[DFT (PBE)] tetragonal Al₂AsPO₈ (space group No. 82): energy of mixing from AlAsO4 and AlPO4 in the I-4 structure = 1.783 meV/atom